Q: What does AM05 give for a slab model of the (110) surface of tin monoselenide (t ≈ 8 Å, outermost Se atoms replaced with S)?
A: The VBM depth below vacuum is 4.42 eV.

Task: estimate the HSE06+D3(BJ) result for an isolated sheet of Ag2TeCl6 (R-3) (1L).
Answer: VBM depth below vacuum 7.91 eV

Task: estimate the vdW-DF-C09 result for a (100)-oriented surface of tritin tetroxide (Pbam) (t_film = 7.3 Å).
Answer: VBM depth below vacuum 5.51 eV

Q: What does r2SCAN give for a (010)-oriented surface of barium acetylide (C2/c) (t_film = 4.7 Å)?
A: The VBM depth below vacuum is 4.43 eV.

Q: What does r2SCAN give for a slab model of the (001) surface of BaCaSn (approximately 10 Å thick)?
A: The VBM depth below vacuum is 2.42 eV.

Task: estimate the TASK result for the (100) surface of Ca2CdAsSb (Cmc21) (6.6 Å film).
Answer: VBM depth below vacuum 3.94 eV

Q: What does PBEsol give for a (010)-oriented surface of Cd3SeTe2 (Cc) (t_film = 20.2 Å)?
A: The VBM depth below vacuum is 5.33 eV.

Q: What does HSE12 give for a (010)-oriented surface of Rb2CaSn2Se4 (C2/m) (t_film = 8.3 Å)?
A: The VBM depth below vacuum is 4.64 eV.

Q: What does HSEsol give for the neutral point defect V(Y) in a sheet of YHSe2 (32 atoms/cell) (remark: doubtful)?
A: The VBM depth below vacuum is 5.44 eV.

Task: estimate the MS-B86bl result for a (11-20)-oriented surface of SrBeAsH (P3m1) (t_film = 9.9 Å).
Answer: VBM depth below vacuum 3.98 eV

Task: estimate the HSE03+SOC result for a (001)-oriented surface of AuCuSeS3 (P2_1/m) (t_film = 7.6 Å).
Answer: VBM depth below vacuum 5.57 eV

Q: What does HSE06 give for the (010) surface of CaP4 (P21/c) (5.2 Å film)?
A: The VBM depth below vacuum is 5.50 eV.